Task: estimate the r2SCAN meta-GGA result for near-interface regular oxygen atom, a-SiO2 on a-InGaZnO4 (1.2 Å into the amorphous InGaZnO4 from interface 2, total charge +1, reaction: O-H → H on another O, sought towards the channel's middle) (remark: one path at one site in one model; not checked against measurements).
Answer: forward barrier height 0.07 eV, E_a,rev 0.33 eV and reaction energy ΔE_r (E_FS − E_IS) -0.26 eV

Q: What does harmonic transition-state theory on optB88-vdW//rev-vdW-DF2 give for the dissociation of adsorbed CH2CCHC(CH2)O into adsorbed CH2C(O)CHCCH and H on Mo(110) (remark: the same calculation in rev-vdW-DF2 missed its lab check on barriers)?
A: The log10 of the forward rate constant in s⁻¹ at 200 °C is 9.5, the log10 of the forward rate constant in s⁻¹ at 300 °C is 10.1, the log10 of the forward rate constant in s⁻¹ at 400 °C is 10.6 and the common logarithm of the rate constant of the back reaction in s⁻¹ per site, at 300 °C and unit coverages is 3.1.

Task: estimate the r2SCAN ΔSCF on r2SCAN+rVV10 geometries result for a surface Al atom (bonded to 6 Ru and 2 Al, and to F of the adsorbate; level with the adsorbate-free surface's top heavy atom; one of 2 alike) beside reacted MoF6 (split into F5Mo (on Al and Ru) and F (on Al and Ru)) on pristine RuAl(110) (coverage 1.00 per nm²) (remark: its lab check passed, but had no case like this; other products may be lower).
Answer: Al 2p3/2 relative binding energy (substrate line set to zero) 0.76 eV, Al 2p3/2 BE shift from the substrate line (initial-state part only) 0.80 eV and Al 2p3/2 XPS shift due to final-state effects, measured from the substrate's own peak -0.04 eV

Q: What does harmonic transition-state theory on r2SCAN+rVV10//rev-vdW-DF2 give for the reaction MoO2I2* → MoOI2* + O* on Si-terminated Mo5Si3(110) (remark: the same calculation in rev-vdW-DF2 missed its lab check on barriers; it probably has a faster way to split)?
A: The log10 of the forward rate constant in s⁻¹ at 200 °C is 9.3, the log10 of the forward rate constant in s⁻¹ at 300 °C is 9.9, the log10 of the forward rate constant in s⁻¹ at 400 °C is 10.2, the common logarithm of the rate constant of the back reaction in s⁻¹ per site, at 300 °C and unit coverages is -0.2 and the base-10 logarithm of the reactive sticking coefficient at 300 °C is 0.0.

Q: What does rev-vdW-DF2 give for atomic H on Si-precovered Ru(0001) (15.7 Si/nm²) (1.59 nm² cell) (remark: this method missed its lab check on clean surfaces; the search may have missed a lower arrangement of the layer; the clean surface's cell may differ in width)?
A: The weakening of adsorption relative to the clean surface (positive if weaker) is 0.27 eV.

Q: What does ωB97M-V//ωB97X-D3(BJ) give for the formation of the NbCl4(AsH3)⁺/Cl⁻ ion pair in electron collisions with free NbCl5(AsH3) molecules (remark: not checked against measurements)?
A: The thermochemical threshold at 0 K is 6.79 eV.

Q: What does DD-PBE0 on HSE06 geometries give for a gallium–boron defect pair (GaSi–BSi) in α-quartz SiO2 in P3_221, No. 154 (charge -1, spin 1/2, about C1 symmetry, nucleus: Si with 4 O at 1.60 to 1.63 Å, 3.17 Å from the atom with the most spin)?
A: The N↑ − N↓ in the atom's Voronoi cell is -0.001 electrons.

Q: What does r2SCAN+rVV10 give for tetrakis(ethylmethylamido)hafnium adsorbed on a full inhibitor layer of aniline (bound by aniline → C6H6N* + ½ H2; 2.0 per nm²), less one molecule per cell, on bare W(110) surface (1.48 nm² cell)?
A: The nearest-neighbour distance from the molecule's N to surface W is 2.31 Å, the nearest-neighbour distance from the molecule's Hf to surface W is 3.05 Å, the precursor Hf height relative to the top of the undisturbed layer (highest heavy atom) is 0.5 Å and the net charge of the adsorbed molecule by Bader charge analysis is -0.28 e.

Task: estimate the RPBE on rescaled r2SCAN geometries result for a free-standing (001) slab, 0.7 nm thick, of Ni2Si in Pnma, No. 62 (12 atomic layers, both faces Ni-terminated and cut 0.64 Å above the next Si layer) (remark: this method missed its lab check on elements' work functions).
Answer: work function Φ 4.56 eV

Task: estimate the rev-vdW-DF2 on r2SCAN+rVV10 geometries result for one Pd atom on suspended single-layer 1H-WSe2 with two vertically aligned Se vacancies, one per face (remark: the same calculation in r2SCAN+rVV10 missed its lab check).
Answer: E_sheet + E_free atom − E_sheet+atom at the most stable site 3.95 eV, E_TS − E_free atom for penetration through the sheet -1.02 eV, energy relative to an adatom on the pristine sheet at its deepest site -1.99 eV and energy change from an adatom on the pristine sheet to the transition state for crossing the sheet 0.93 eV

Task: estimate the CCSD(T)//PBE0-D3(BJ) result for the gas-phase reaction RuCpEt(CO)2 + NH3 → RuCp(NH2)(CO)2 + C2H6 (remark: not checked against measurements).
Answer: ΔrH(298 K) 30.2 kJ/mol

Q: What does HSE06 (partly with r2SCAN force constants) + T-matrix and Boltzmann transport give for Ca on Ga's site in wurtzite GaN in P63mc (charge -1, no free-carrier scattering, 1e20 defects/cm³, averaged over directions) (remark: the same calculation in r2SCAN missed its lab check on dopants that give free carriers; the defect's scattering is probably a little low)?
A: The lattice thermal conductivity κ_L at 300 K including only the force-constant perturbation of the defect is 127 W/m·K.